First-principles data

| formula | system | theory | remark | result |
|---|---|---|---|---|
| hexafluoroacetylacetone (enol) adsorbed on amorphous HfO2 with 6.7 F per nm² | coverage 0.84 per nm², intact | r²SCAN+rVV10 | one small patch, and a learned potential made the glass; the surface is metastable, as it has a lower form; a bond of the surface opens | net Bader charge on the adsorbate -0.21 e; vacuum level shift on adsorption 0.22 eV |
| adsorbed CH2C on RhAl(110) (mixed Al/Rh termination, AlCl precoverage 4.9 nm⁻²) | 1.01 nm² surface supercell | rev-vdW-DF2 | - | net Bader charge on the adsorbate -0.92 e; work function change on adsorption -0.20 eV; highest harmonic wavenumber of the adsorbate 3042 cm-1 |
| Al(CH2CHCH2)(N(CH3)2) adsorbed on Al-terminated Ni2Al3(10-11) | - | rev-vdW-DF2 | - | net Bader charge on the adsorbate -1.44 e; work function change on adsorption (one adsorbate per 1.21 nm²) -0.17 eV; highest harmonic wavenumber of the adsorbate 2989 cm-1 |
| Al(C2H5)3 adsorbate on the Al termination of θ-CuAl2(001) with an existing iodine adlayer of 6.2 atoms nm⁻² | 1.46 nm² surface supercell | rev-vdW-DF2 | - | net Bader charge on the adsorbate -0.05 e; work function change on adsorption 0.19 eV; highest harmonic wavenumber of the adsorbate 2981 cm-1 |
| Hf(CpH)Cl adsorbed on Hf/N-terminated HfN(100) | - | rev-vdW-DF2 | - | net Bader charge on the adsorbate -0.45 e; work function change on adsorption (one adsorbate per 1.03 nm²) 0.79 eV; highest harmonic wavenumber of the adsorbate 3138 cm-1 |
| Rh(cyclo[CCHCHCHCH]) adsorbed on Rh(100) | - | rev-vdW-DF2 | an adsorbate's ring lies on the surface, and has nearly left its metal | net Bader charge on the adsorbate -0.26 e; work function change on adsorption (one adsorbate per 1.16 nm²) -0.74 eV; highest harmonic wavenumber of the adsorbate 3080 cm-1 |
| CH2/PtSi(011) (b < a < c setting, Si-terminated) with 15.8 Si/nm² preadsorbed | 1.58 nm² surface supercell | rev-vdW-DF2 | the search may have missed a lower arrangement of the layer | net Bader charge on the adsorbate -1.26 e; work function change on adsorption -0.11 eV; highest harmonic wavenumber of the adsorbate 3009 cm-1 |
| Ir(EtCp)(chd) adsorbed on Ir(211) precovered with 7.7 NH per nm² | 1.82 nm² cell, chd: 1,3-cyclohexadiene | rev-vdW-DF2 | an adsorbate's ring lies on the surface, and has nearly left its metal | net Bader charge on the adsorbate -0.40 e; work function change on adsorption -0.04 eV; highest harmonic wavenumber of the adsorbate 3088 cm-1 |
| Mo(C6H6)/MoSi2(110) (tetragonal phase, Mo/Si-terminated) | - | rev-vdW-DF2 | - | net Bader charge on the adsorbate 0.19 e; work function change on adsorption (one adsorbate per 1.25 nm²) -0.57 eV; highest harmonic wavenumber of the adsorbate 3119 cm-1 |
| SiMe3(NHSiMe3) adsorbed on Si(110), with one H on each top Si atom | molecularly adsorbed at 0.80 per nm² | r²SCAN+rVV10 | - | net Bader charge on the adsorbate -0.02 e; vacuum level shift on adsorption 0.05 eV |
| atomic F adsorbate on Si-terminated NbSi2(10-12) with a preadsorbed F density of 16.3 per nm² | 1.53 nm² surface supercell | rev-vdW-DF2 | the surface itself rearranges; the layer rearranges into a higher form than its reference, and a lower one may exist; the layer has a lower arrangement that the search missed; may include a further rebuilding of the surface | net Bader charge on the adsorbate -0.82 e; work function change on adsorption 0.00 eV; highest harmonic wavenumber of the adsorbate 677 cm-1 |
| cyclo[C(CHCH3)CHCHCHCH] adsorbed on Ru/Si-terminated CsCl-type RuSi(110) precovered with 12.3 Si per nm² | 0.97 nm² surface supercell | rev-vdW-DF2 | - | net Bader charge on the adsorbate -1.20 e; work function change on adsorption -0.35 eV; highest harmonic wavenumber of the adsorbate 3122 cm-1 |
| Ru(cod)(CO)3 adsorbed on Ru(0001) precovered with 10.1 H per nm² | 1.59 nm² cell, cod: 1,5-cyclooctadiene | rev-vdW-DF2 | a bond is so stretched that an adsorbate may be little more than its pieces; a ligand is bound by another atom than usual; the search may have missed a lower arrangement of the layer | net Bader charge on the adsorbate -1.07 e; work function change on adsorption -0.84 eV; highest harmonic wavenumber of the adsorbate 3072 cm-1 |
| SiH3SiHSiH3 adsorbed on Si-terminated Mo3Si(110) precovered with 7.4 Br per nm² | 1.35 nm² surface supercell | rev-vdW-DF2 | the layer rearranges into a higher form than its reference, and a lower one may exist | net Bader charge on the adsorbate 0.11 e; work function change on adsorption -0.14 eV; highest harmonic wavenumber of the adsorbate 2188 cm-1 |
| SiMe3(OH) adsorbed on bare monoclinic ZrO2(-111) | molecularly adsorbed at 0.75 per nm² | r²SCAN+rVV10 | at best metastable, as a reacted form is lower in r2SCAN+rVV10 | net Bader charge on the adsorbate -0.01 e; vacuum level shift on adsorption -0.49 eV |
| SiH3SiH2/CO-covered tetragonal WSi2(112) (Si-terminated, 9.6 CO/nm²) | 1.24 nm² surface supercell | rev-vdW-DF2 | the surface itself rearranges; the layer rearranges into a lower form than its reference; an adsorbed state may be short-lived; the layer has a lower arrangement that the search missed; the search may have missed a lower arrangement of the layer; may include a further rebuilding of the surface; the layer is metastable | net Bader charge on the adsorbate 0.22 e; work function change on adsorption 0.04 eV; highest harmonic wavenumber of the adsorbate 2204 cm-1 |
| Mo(N(CH3)2)4 adsorbed on Mo(321) at a precoverage of 7.2 C per nm² | 1.67 nm² surface supercell | rev-vdW-DF2 | the surface itself rearranges; an adsorbed state may be short-lived | net Bader charge on the adsorbate -0.11 e; work function change on adsorption -1.03 eV; highest harmonic wavenumber of the adsorbate 3074 cm-1 |
| Al(N(CH3)2)3 adsorbed on Al/Sc-terminated Al3Sc(111) precovered with 2.5 (Cp) per nm² | 2.03 nm² surface supercell | rev-vdW-DF2 | the surface itself rearranges | net Bader charge on the adsorbate -0.62 e; work function change on adsorption -0.15 eV; highest harmonic wavenumber of the adsorbate 3057 cm-1 |
| TiF4 adsorbed on Al-terminated γ-TiAl(110) precovered with 3.7 CH3CH(CH2)CH3 per nm² | 1.37 nm² cell | rev-vdW-DF2 | the surface itself rearranges; may include a further rebuilding of the surface | net Bader charge on the adsorbate -2.11 e; work function change on adsorption 0.12 eV; highest harmonic wavenumber of the adsorbate 492 cm-1 |
| HBr adsorbed on amorphous Si3N4 with 4.3 F and 4.3 NH per nm² | coverage 0.86 per nm², intact | r²SCAN+rVV10 | one small patch, and a learned potential made the glass; the surface is metastable, as it has a lower form; at best metastable, as a reacted form is lower in r2SCAN+rVV10 | net Bader charge on the adsorbate -0.07 e; vacuum level shift on adsorption 0.43 eV |
| atomic Cl adsorbed on Si-terminated TaSi2(10-12) precovered with 7.9 CH3 per nm² | 1.53 nm² cell | rev-vdW-DF2 | the surface itself rearranges; the layer has a lower arrangement that the search missed | net Bader charge on the adsorbate -0.64 e; work function change on adsorption 0.07 eV; highest harmonic wavenumber of the adsorbate 238 cm-1 |
| CoCl_ad on the mixed Al–Co termination of CoAl(110) already covered by Co adatoms at an areal density of 17.6 nm⁻² | 0.91 nm² surface supercell | rev-vdW-DF2 | an adsorbed state may be short-lived | net Bader charge on the adsorbate -0.28 e; work function change on adsorption 0.00 eV; highest harmonic wavenumber of the adsorbate 304 cm-1 |
| CH3N(CH2)NH(ads) on Pt(111) | - | rev-vdW-DF2 | - | net Bader charge on the adsorbate -0.10 e; work function change on adsorption (one adsorbate per 1.29 nm²) -1.17 eV; highest harmonic wavenumber of the adsorbate 3282 cm-1 |
| aniline adsorbed on hydroxylated tetragonal SrTiO3(001), SrO-ended, with 3.3 OH that bridge two Sr and 3.3 lattice OH per nm² | molecularly adsorbed at 0.83 per nm² | r²SCAN+rVV10 | the real surface's reconstruction is left out; the surface is metastable, as it has a lower form; a bond of the surface opens | net Bader charge on the adsorbate -0.02 e; vacuum level shift on adsorption 0.06 eV |